DFT results

We ran DFT (PBEsol) on interstitial H at the metastable form of the coincidence interface of Al-terminated θ-CuAl2(001) with Ta-terminated WC-type TaN(0001) (one solute atom per 1.08 nm², with TaN strained 0.1% and -3.7% to fit a 3:15 surface-cell match at 15° rotation) (remark: not checked against measurements; an idealized interface, with no sites tried inside the TaN; the clean interface may be only metastable) and found that its E<sub>seg</sub>,min (bulk interstitial reference in CuAl<sub>2</sub>, negative = bound) is -0.54 eV. We ran r2SCAN+rVV10 on RuO4 adsorbed on a full inhibitor layer of CF3COOH (bound by CF3COOH → C2O2F3* + ½ H2; 6.1 per nm²), less one molecule per cell, on pristine Cu(111) (supercell area of 1.48 nm²) (remark: the inhibitors move aside, over an unknown barrier) and found that its minimum O(molecule)–Cu(surface) distance is 1.94 Å, its height of the precursor's Ru relative to the undisturbed layer's topmost non-H atom is -2.3 Å and its net Bader charge on the adsorbed molecule is -1.70 e. When Ca<sub>2</sub>Pt<sub>2</sub>In in C2/c (r2SCAN-optimized geometry with lattice parameters b < c < a) is calculated with r2SCAN + spin-orbit coupling, the Fermi velocity averaged over the Fermi surface is 4.63 ×10⁵ m/s. When a surface Ni atom (bonded to 5 Si, and to Se of the adsorbate; level with the adsorbate-free surface's top heavy atom) beside reacted H2Se (split into Se (on Ni and Si) and 2 × H (on Si)) on bare (010) surface of NiSi (space group Pnma, b < a and b < c) (0.89 nm⁻² coverage) is calculated with PBEsol ΔSCF on r2SCAN+rVV10 geometries (remark: its lab check passed, but had no case like this; the thin slab distorts; the surface is metastable, as it has a lower form; its calibration, in a metal, may not carry over; other products may be lower), the Ni 2p3/2 binding energy (referenced to the Fermi level, calibrated to one measured line) is 853.02 eV. When the elementary step Si<sub>2</sub>H<sub>6</sub>_ads → 2 SiH<sub>3</sub>_ads at the Si-terminated tetragonal MoSi<sub>2</sub>(112) surface is calculated with RPBE//rev-vdW-DF2 (remark: DFT didn't follow the whole path), the E<sub>TS</sub> relative to the gas-phase reactant is 0.94 eV. When a neutral K atom interacting with a neutral Tc atom in vacuum (lowest potential curve found, separated-atom asymptote set to zero) is calculated with scalar-relativistic r2SCAN (remark: not checked against measurements), the interaction potential at an internuclear distance of 0.25 Å is 8685.3 eV, the interaction potential at an internuclear distance of 0.3 Å is 5759.6 eV, the interaction potential at an internuclear distance of 0.35 Å is 3984.3 eV, the interaction potential at an internuclear distance of 0.4 Å is 2759.5 eV, the interaction potential at an internuclear distance of 0.45 Å is 1976.6 eV and the interaction potential at an internuclear distance of 0.5 Å is 1457.9 eV. When splitting of CCHCHCCCO* into co-products CCHCHCC* and CO* on the (211) face of iridium is calculated with r2SCAN+rVV10//rev-vdW-DF2 (remark: not checked against measurements), the reaction energy at infinite separation of the adsorbed species is -1.53 eV. We ran PBE0-D3(BJ)//ωB97X-D3(BJ) on the gas-phase dissociative ionization e⁻ + Ti(CH2SiMe3)Cl3 → Ti(CH2SiMe3)Cl2 + Cl⁺ + 2 e⁻ (remark: not checked against measurements) and found that its 0 K thermochemical limit for the reaction is 17.16 eV. When Hf<sub>0.5</sub>Zr<sub>0.5</sub>O<sub>2</sub> (polar orthorhombic Pca2₁) doped with Mg on 6.25% of the cation sublattice and charge-balanced by vacancies on 3.12% of O sites (fully relaxed, single Hf<sub>15</sub>Zr<sub>15</sub>Mg<sub>2</sub>O<sub>62</sub> SQS) is calculated with r2SCAN+rVV10 (remark: not checked against measurements), the Hill-averaged bulk modulus is 210 GPa and the shear modulus (Voigt–Reuss–Hill average) is 99 GPa. When an N atom (in C4H10N; bonded to 2 C, and to Si of the surface) of reacted SiH2(NEt2)2 (split into C4H12NSi (on O) and C4H10N (on Si)) on dried amorphous SiO<sub>2</sub> surface with strained, exposed Si and a free OH density of 1.4 nm⁻² (0.69 nm⁻² coverage) is calculated with PBEsol ΔSCF on r2SCAN+rVV10 geometries (remark: its lab check passed, but had no case like this; one small patch, and a learned potential made the glass; the surface is metastable, as it has a lower form; other products may be lower), the N 1s binding energy (referenced to the vacuum level of the adsorbate-free surface, calibrated to one measured line) is 404.03 eV. When the bond-breaking step that turns adsorbed CHNH into adsorbed HCN plus hydrogen adatom on Al/Rh-terminated RhAl(110) is calculated with harmonic transition-state theory on optB88-vdW//rev-vdW-DF2 (remark: the same calculation in rev-vdW-DF2 missed its lab check on barriers; further bonds break past the saddle), the log10 of the forward rate constant in s⁻¹ at 200 °C is 0.4, the log10 of the forward rate constant in s⁻¹ at 300 °C is 2.8, the log10 of the forward rate constant in s⁻¹ at 400 °C is 4.6 and the log10 k<sub>b</sub> (s⁻¹ per site, unit coverages) at 300 °C is 2.5. We ran DFT (r2SCAN) on interstitial molecular O<sub>2</sub> in amorphous indium zinc oxide (In:Zn = 1:3) (void-adjacent site where it sits as triplet O<sub>2</sub> in charge state 0, one O not bonded to any metal, the other bonded to Zn at 2.30 Å) (remark: a learned potential made the glass; not checked against measurements, and a related check on crystals missed; one site in one model) and found that its effective correlation energy U is 0.21 eV.